DFT results

Calculations on Zr₂CrZn₁₆ [R3m] with r2SCAN yield a smallest zinc–zinc separation d_min of 2.48 Å, a dNN(Cr–Zn) of 2.65 Å, a dNN(Zr–Zn) of 2.92 Å and a dNN(Zr–Cr) of 3.06 Å.
With r2SCAN+rVV10, we obtain for BaMgAs₂ [I4/mmm] a barium 5d density of states at the Fermi energy per eV per barium atom of 0.29, an arsenic 4s density of states at the Fermi energy per eV per arsenic atom of 0.003 and an arsenic 4p density of states at the Fermi energy per eV per arsenic atom of 0.26.
Calculations on Mg₅Au [P6̄2m] with r2SCAN yield a hyperbolic window width of 0.00 eV and a mean ε2 over 800–2500 nm (interband only, no Drude term) of 50.
Calculations on LaPt₂In₇ [I4/mmm] with r2SCAN yield a CIE 1976 lightness of 82, an a* (CIELAB colour) of 3, a yellowness (b*) of 4 and a CIELAB chroma C* of 5.
Calculations on Tl₃V₂F₇ [I4/mmm] with r2SCAN+U yield an electron DOS effective mass of 2.4 m_e, an effective conduction band density of states (300 K) of 9.4e+19 cm⁻³, an energy offset of the next same-spin conduction band of 0.00 eV, a hole DOS effective mass of 49 m_e, a NV (300 K) of 8.6e+21 cm⁻³ and a ΔE to next VB (same spin) of 0.00 eV.
Calculations on Li2SrSnO4 [I-42m] with r2SCAN yield an average Bader volume of Li of 3.3 Å³, an average Bader volume of Sr of 16.4 Å³, an average Bader volume of Sn of 12.5 Å³ and an average Bader volume of O of 16.5 Å³.
Calculations on CaBiCuSe₃ [P2₁/m] with r2SCAN shifted to the HSE06 gap + spin-orbit coupling yield a refractive index n for 589 nm light polarised nearly normal to the b–c plane of 3.81, a nb(589 nm) of 3.83 and a RI at 589 nm (5° from the c axis) of 4.18.
With r2SCAN+rVV10, we obtain for AlHCl₄ [C2/c] a hole DOS effective mass of 6.7 m_e, a NV (300 K) of 4.4e+20 cm⁻³ and an energy spacing of the two uppermost valence bands of 0.00 eV.
Calculations on Cd(H₂PO₃)₂·H₂O [P1̄] with r2SCAN+rVV10 yield an incompressibility of 37 GPa.
With r2SCAN, we obtain for Ni₂VGe [P4/mmm] a dNN(Ni–Ge) of 2.57 Å and a dNN(Ni–V) of 2.57 Å.
Calculations on C₂₀H₁₈S₂ [Cmc2₁] with r2SCAN + spin-orbit coupling yield a valence-band spin splitting of 1 meV and an energy separation of the spin-split conduction bands of 0.00 meV.
With r2SCAN+rVV10, we obtain for La3Sb2Te [Immm] a barycentre of the filled part of the Sb 5p band referenced to the Fermi energy of -2.35 eV, a number of 5s electrons per tellurium atom in filled states of 1.6, a barycentre of the filled part of the Te 5s band referenced to the Fermi energy of -12.01 eV, a number of 5p electrons per tellurium atom in filled states of 4.4 and a barycentre of the filled part of the Te 5p band referenced to the Fermi energy of -3.77 eV.
Calculations on K2BaSn2S4 [C2/m] with r2SCAN+rVV10 yield an electron band mass of 0.41 m_e.
With r2SCAN, we obtain for SrAgGe2O6 [C2/c] an electron DOS effective mass of 6.5 m_e, an effective conduction band density of states (300 K) of 4.1e+20 cm⁻³, an energy offset of the next same-spin conduction band of 0.00 eV, a hole effective mass mp* of 6.6 m_e, a hole DOS effective mass of 7.2 m_e and a NV (300 K) of 4.9e+20 cm⁻³.
Calculations on Hf₃Mn₂Pd [P4/mmm] with r2SCAN yield a calculated E_gap of 0.00 eV.
Calculations on C₆H₁₈N₈O₆S₂ [P1̄] with r2SCAN+rVV10 yield a dNN(H–O) of 0.98 Å, a dNN(H–N) of 1.01 Å, a dNN(C–O) of 1.24 Å, a dNN(C–N) of 1.32 Å and a dNN(C–S) of 1.68 Å.